Simulation summary

Compound, System, Theory, Remark, Result
H/Si(001)-(2×1) (fully covered apart from the reacting sites), "band of the bend of GeH bonded to Cl and two Si (the lower in wavenumber of 2 such; one mode per cell) at the reacting site before the step Cl* + H* → HCl(g) (with one atom from each of two neighbouring top atoms that aren't dimerised (GeH-Cl and GeH-H); each site atom also has an outer H), 2.4 nm² cell", r2SCAN+rVV10, -, harmonic wavenumber 598 cm-1; harmonic wavenumber with D in place of H 427 cm-1
amorphous SiO2 with 4.1 OH per nm², "band of the O-H stretch of OH bonded to Si (one mode per cell) at the reacting site after the step O-H* + SiH3(NiPr2) → O-SiH3* + HNiPr2, 1.5 nm² cell", r2SCAN+rVV10, "such values missed their lab check in r2SCAN+rVV10; one small patch, and a learned potential made the glass; the product may have lower forms", harmonic wavenumber 3753 cm-1; anharmonic wavenumber (Morse estimate) 3553 cm-1; harmonic wavenumber with D in place of H 2734 cm-1